DFT results

* amorphous SiO2 surface model (OH coverage = 4.1 nm⁻²), loss peak (mostly the bend of OH bonded to Si) in the infrared difference spectrum (after less before, reacting groups only, field normal to the surface, 20 cm-1 line width) of the step O-H* + O-Ru(EtCp)* → (O)2Ru* + EtCpH (earlier: Ru(EtCp)(dmpd) binds at O-H and loses dmpd as Hdmpd; dmpd = 2,4-dimethylpentadienyl), in-plane cell area of 1.5 nm²: r2SCAN+rVV10 (remark: not checked against measurements; one small patch, and a learned potential made the glass; the product may have lower forms) infrared intensity lost (per cell, as that of one line of the same height) 9.7 km/mol